We ran GGA-PBE on VTiO<sub>4</sub> (P2<sub>1</sub>/m) ((100) in-plane biaxial strain of -1.5%) and found that its longest distance from V to its first shell of neighbours is 1.918 Å and its strain normal to the (100) plane is 1.626 %.
We ran GGA-PBE on clinoenstatite (magnesium metasilicate) (P2<sub>1</sub>/c) (+3.38% shear deformation between [010] and [001]) and found that its mean electron mass is 0.42 electron masses.
When AlB3N4 (P-6m2) is calculated with GFN1-xTB (tight binding) (remark: doubtful: it relaxed to a cell whose proportions differ from the given one's by over 8%), the volume is 12.6 Å³ per atom.
When Zn$_{2}$HfSnO$_{6}$ (R3) (+1.6% biaxial strain in the (11-20) plane, other dimensions held) is calculated with PBE0@PBE, the computed smallest direct gap is 5.068 eV.